Formula & Case & Method & Remark & Result \\
\hline
gaseous WHF4 & name: tetrafluorohydridotungsten & binary-encounter-Bethe (BEB) theory on G0W0 levels//ωB97X-D3(BJ) & not checked against measurements & total electron ionization (EI) cross-section maximum 9.40 Å²; peak position of the electron-impact ionization cross section 108 eV \\
gaseous 1,4-C6H4(NH2)2 & name: 1,4-diaminobenzene & binary-encounter-Bethe (BEB) theory on G0W0 levels//ωB97X-D3(BJ) & this method missed its lab check & total electron ionization (EI) cross-section maximum 19.8 Å² \\
gaseous SiMe(SiH3) & name: methyl(silyl)silicon & binary-encounter-Bethe (BEB) theory on G0W0 levels//ωB97X-D3(BJ) & this method missed its lab check & total electron ionization (EI) cross-section maximum 12.3 Å² \\
gaseous AlCl2(NMe2) & name: dichloro(dimethylamido)aluminium & binary-encounter-Bethe (BEB) theory on Hartree-Fock orbitals with an ωB97M-V threshold & this method missed its lab check & total electron ionization (EI) cross-section maximum 16.1 Å² \\
gaseous CoS & name: cobalt monosulfide & binary-encounter-Bethe (BEB) theory on G0W0 levels//ωB97X-D3(BJ) & not checked against measurements & total electron ionization (EI) cross-section maximum 8.23 Å²; peak position of the electron-impact ionization cross section 76 eV \\
gaseous MoH(CO)4 & name: tetracarbonylhydridomolybdenum & binary-encounter-Bethe (BEB) theory on G0W0 levels//ωB97X-D3(BJ) & not checked against measurements & total electron ionization (EI) cross-section maximum 18.7 Å²; peak position of the electron-impact ionization cross section 84 eV \\
gaseous GeH3(OtBu) & name: (tert-butoxy)germane & binary-encounter-Bethe (BEB) theory on Hartree-Fock orbitals with an ωB97M-V threshold & this method missed its lab check & total electron ionization (EI) cross-section maximum 16.1 Å² \\
gaseous B(allyl)Me2 & name: (allyl)dimethylborane & binary-encounter-Bethe (BEB) theory on G0W0 levels//ωB97X-D3(BJ) & this method missed its lab check & total electron ionization (EI) cross-section maximum 16.7 Å² \\
gaseous ScH2(OH) & name: dihydrido(hydroxo)scandium & binary-encounter-Bethe (BEB) theory on G0W0 levels//ωB97X-D3(BJ) & not checked against measurements & total electron ionization (EI) cross-section maximum 7.14 Å²; peak position of the electron-impact ionization cross section 71 eV \\
gaseous AlBr3(thf) & name: tribromo(tetrahydrofuran)aluminium & binary-encounter-Bethe (BEB) theory on G0W0 levels//ωB97X-D3(BJ) & this method missed its lab check & total electron ionization (EI) cross-section maximum 27.6 Å² \\
gaseous NbCl5(thf) & name: pentachloro(tetrahydrofuran)niobium & binary-encounter-Bethe (BEB) theory on G0W0 levels//ωB97X-D3(BJ) & not checked against measurements & total electron ionization (EI) cross-section maximum 34.5 Å²; peak position of the electron-impact ionization cross section 72 eV \\
gaseous SbH2(NEt2) & name: (diethylamido)dihydridoantimony & binary-encounter-Bethe (BEB) theory on G0W0 levels//ωB97X-D3(BJ) & this method missed its lab check & total electron ionization (EI) cross-section maximum 20.1 Å² \\
gaseous Al(EtCp)Me & name: (ethylcyclopentadienyl)(methyl)aluminium & binary-encounter-Bethe (BEB) theory on G0W0 levels//ωB97X-D3(BJ) & this method missed its lab check & total electron ionization (EI) cross-section maximum 24.9 Å² \\
gaseous ZnH(NHtBu) & name: (tert-butylamido)hydridozinc & binary-encounter-Bethe (BEB) theory on Hartree-Fock orbitals with an ωB97M-V threshold & this method missed its lab check & total electron ionization (EI) cross-section maximum 16.1 Å² \\
gaseous Sb(OMe) & name: methoxoantimony & binary-encounter-Bethe (BEB) theory on Hartree-Fock orbitals with an ωB97M-V threshold & this method missed its lab check & total electron ionization (EI) cross-section maximum 8.84 Å² \\
gaseous BMe2(OCH2CF3) & name: dimethyl(2,2,2-trifluoroethoxy)borane & binary-encounter-Bethe (BEB) theory on G0W0 levels//ωB97X-D3(BJ) & this method missed its lab check & total electron ionization (EI) cross-section maximum 16.7 Å² \\
gaseous AlMeI & name: iodo(methyl)aluminium & binary-encounter-Bethe (BEB) theory on Hartree-Fock orbitals with an ωB97M-V threshold & this method missed its lab check & total electron ionization (EI) cross-section maximum 11.9 Å² \\
gaseous SiPh(OMe) & name: methoxo(phenyl)silicon & binary-encounter-Bethe (BEB) theory on G0W0 levels//ωB97X-D3(BJ) & this method missed its lab check & total electron ionization (EI) cross-section maximum 22.5 Å² \\
gaseous P(OH)(OiPr)2 & name: hydroxydiisopropoxyphosphine & binary-encounter-Bethe (BEB) theory on Hartree-Fock orbitals with an ωB97M-V threshold & this method missed its lab check & total electron ionization (EI) cross-section maximum 22.5 Å² \\
gaseous GeMe3(OCH2CF3) & name: trimethyl(2,2,2-trifluoroethoxy)germane & binary-encounter-Bethe (BEB) theory on Hartree-Fock orbitals with an ωB97M-V threshold & this method missed its lab check & total electron ionization (EI) cross-section maximum 18.9 Å² \\
gaseous AsOBr2 & name: dibromooxoarsenic & binary-encounter-Bethe (BEB) theory on G0W0 levels//ωB97X-D3(BJ) & this method missed its lab check & total electron ionization (EI) cross-section maximum 13.1 Å² \\
gaseous TiF4(NMe3) & name: tetrafluoro(trimethylamine)titanium & binary-encounter-Bethe (BEB) theory on G0W0 levels//ωB97X-D3(BJ) & not checked against measurements & total electron ionization (EI) cross-section maximum 18.4 Å²; peak position of the electron-impact ionization cross section 96 eV \\
gaseous BMe(OtBu) & name: (tert-butoxo)(methyl)boron & binary-encounter-Bethe (BEB) theory on G0W0 levels//ωB97X-D3(BJ) & this method missed its lab check & total electron ionization (EI) cross-section maximum 18.4 Å² \\
gaseous ZnEt(NiPr2) & name: (diisopropylamido)(ethyl)zinc & binary-encounter-Bethe (BEB) theory on Hartree-Fock orbitals with an ωB97M-V threshold & this method missed its lab check & total electron ionization (EI) cross-section maximum 26.4 Å² \\